Task: estimate the HSE06 on r2SCAN+rVV10 geometries result for ZrO2 with the monoclinic P21/c structure and dual cation substitution by Y (6.25%) and Mo (3.12%) (no applied stress, one SQS realization with cell contents Zr29Y2MoO64) (remark: not checked against measurements).
Answer: calculated band gap Eg (counting any defect levels) 3.15 eV

Task: estimate the RPBE on rescaled r2SCAN geometries result for the Cu-C pair (Cu on Rh's site and interstitial C) in Rh (Fm-3m) (108-site supercell, 2.01 Å apart, sharing 4 host neighbours, C beside 5 Rh) (remark: not checked against measurements).
Answer: Eb (positive if bound) 0.015 eV

Task: estimate the PBEsol ΔSCF on r2SCAN+rVV10 geometries result for a surface Cu atom (bonded to 9 Cu, and to N of the adsorbate; 0.1 Å above the adsorbate-free surface's top heavy atom; one of 2 alike) beside the adsorbed product of the step NH2* → NH* + H* (earlier: NH2 is adsorbed alone) on clean (111) surface of copper (adsorbed at an areal density of 1.14/nm²) (remark: the product may have lower forms).
Answer: EB(Cu 2p3/2) (EF = 0, calibrated to one experimental line) 932.60 eV and binding energy offset of the copper 2p3/2 photoemission peak from the substrate's own peak -0.21 eV

Task: estimate the r2SCAN ΔSCF on r2SCAN+rVV10 geometries result for a Co atom (in C11H10Co2O5; bonded to 4 C and Co, and to Ir of the surface) of the adsorbed product of the step CCTBA → CO* + C11H10Co2O5* (CCTBA dissociates at its Co-C bond) on bare Ir(111) (coverage 0.98 per nm²) (remark: its lab check passed, but had no case like this; its calibration, in a metal, may not carry over; the product may have lower forms; less sure for a transition metal in a compound).
Answer: EB(Co 2p3/2) (EF = 0, calibrated to one experimental line) 778.59 eV

Q: What does ωB97M-V/SMD//B3LYP-D4 give for the Si(GeH3)3-GeH3 + H2SO5 reaction in water (Si–Ge bond oxidation, cluster model of SiGe) (one-step oxidation mechanism, with 3 additional explicit waters, etchant as a preformed complex at 1 M) (remark: this method missed its lab check; probably too high, as this functional overestimates saddles with a long O-O bond; ωB97M-V's barriers for Ge and SiGe are far above those from measured etch rates)?
A: The activation free energy at 25 °C (largest rise from the reactants or any earlier minimum) is 140.2 kJ mol⁻¹ and the per-bond log10 TST rate (rate in s⁻¹) for 1 M preassociated etchant at T = 25 °C is -11.8.

Task: estimate the PBEsol result for the band of the Si-O stretch of OH bonded to Si (mixed with the motion of the slab's own bonds; bend of OH bonded to Si; the 2nd highest in wavenumber of 3 such; 2 modes per cell) at the reacting site after the step O-H* + HfCl4 → O-HfCl3* + HCl on α-quartz SiO2(10-10) with 7.6 vicinal silanols per nm² (1.3 nm² cell) (remark: such values missed their lab check in r2SCAN+rVV10; the product may have lower forms; less sure, as it couples to atoms that were held).
Answer: intensity-weighted mean harmonic frequency 913 1/cm

Q: What does RPBE//rev-vdW-DF2 give for the reaction Sc(acac)3* → Sc(acac)2* + acac* on Al/Sc-terminated Al3Sc(111) precovered with 10.3 Sc per nm² (2.03 nm² cell, acac: acetylacetonate) (remark: the saddle has no imaginary mode on a rigid slab)?
A: The transition-state energy referenced to the vapour-phase reactant is -5.80 eV.

Q: What does ωB97M-V//r2SCAN+rVV10 give for the etch step SOCl2(g) → Cl (on 2 Zr) + SOCl (on 1 O and 2 Zr), with the surface's Zr-O parted (SOCl2 breaking its S-Cl bond) on adsorbate-free m-ZrO2(001) (surface area of 1.07 nm² per cell) (remark: not checked against measurements; the surface is metastable, as it has a lower form)?
A: The E_ads before reaction (negative = bound) is -1.39 eV and the energy of the product relative to the separated reactants is -3.59 eV.

Task: estimate the rev-vdW-DF2 result for the band of the rock of CH2 bonded to C and N (mixed with the rock of CH3 bonded to C; 3 modes per cell) at the reacting site after the step Si-H* + Hf(NEtMe)4 → Si-Hf(NEtMe)3* + HNEtMe on H-passivated Si(111) surface with one H bonded to each top-layer Si (in-plane cell area of 1.2 nm²) (remark: not checked against measurements; the product may have lower forms).
Answer: IR band intensity per simulation cell (electric field along the surface normal) 0.3 km/mol

Q: What does r2SCAN give for I trapped at a vacancy of Ru in RuSi (Pm-3m) (I next to 8 Si and 6 Ru, including the vacancy's formation, I taken from HI with release of H2, removed Ru referred to the pure element) (remark: not checked against measurements)?
A: The solution energy without ZPE correction is 9.69 eV and the E_sol (with ZPE) is 9.70 eV.

Task: estimate the HSE06 result for Br replacing O in β-gallium(III) oxide (3-fold Ga-coordinated O site, mean distance 1.91 Å, total magnetic moment 0 μB for q = +3 and 1 μB for q = +2) (remark: one charge is never the lowest (negative U); the host also self-traps holes; such energies were too low in their lab check).
Answer: vertical optical ionization energy, hole to the valence band, initial charge state +3 3.24 eV

Task: estimate the HISS result for the F–H complex (F_O–H_i) in HfZrO4 (HZO) (Pc) (O position, neighbour shell 1 Hf + 2 Zr averaging 2.11 Å, spin moment 1 μB at q = +1, 0 μB at q = 0, metastable at q = 0) (remark: one charge is never the lowest (negative U); such values missed their lab check).
Answer: relaxation energy in charge state +1, from the equilibrium geometry of charge state 0 1.45 eV, Huang-Rhys parameter for charge state +1, from the relaxed geometry of charge state 0 52, energy of the effective phonon mode at charge +1, 1D configuration coordinate for the +1/0 transition 24 meV and energy of the effective phonon mode at charge 0, 1D configuration coordinate for the +1/0 transition 28 meV

Q: What does r2SCAN+rVV10 give for an α-In2Se3-type monolayer of GaInSe2Te (Se-Ga-Te-In-Se from the bottom) (the polar form is the one with its fourfold metal below, lowest form kept from a search in a 3×1 cell, on the polar form's lattice, space group P1) (remark: not checked against measurements; rough, as the gap is nearly or fully closed; only roughly relaxed, and may have returned to the polar or another known form)?
A: The magnitude of the dipole potential step across it is 0.31 V and the vertical centre-to-centre distance between the highest and lowest atoms is 7.60 Å.

Task: estimate the PBE0-D3(BJ)//ωB97X-D3(BJ) result for the gas-phase ligand exchange Ti(CH3)Cl3 + AlH(CH3)2 → TiHCl3 + Al(CH3)3 (remark: not checked against measurements).
Answer: relative enthalpy ΔH of the singlet TS in step 1 of 2 at 298 K (separated reactants as zero) -15.4 kJ mol⁻¹

Task: estimate the HISS result for Au on Sn's site in rutile SnO2 (P42/mnm) (net spin 1 μB at charge 0 and 2 μB at charge -1) (remark: the spin is unsure).
Answer: total mass-weighted distortion ΔQ (0/-1) 1.83 amu^½ Å and maximum atomic displacement between charge states 0 and -1 0.15 Å

Q: What does r2SCAN give for interstitial Li near the interface of amorphous SiO2 on amorphous InGaZnO4 (0.7 Å into the amorphous SiO2 from interface 2, bonded to 3 O at charge +1, Fermi level at the VBM of amorphous InGaZnO4, against bcc Li) (remark: one site in one model; not checked against measurements)?
A: The defect formation energy E_f for q = +1 is -4.15 eV.